First-principles data

Formula & Symmetry & Method & Result \\
\hline
arsenopyrite-type FeAsTe & - & G0W0 with spin-orbit coupling & calculated band gap 0.99 eV \\
La4B2N5 & #12 & r2SCAN & energy of formation -1.53 eV per atom \\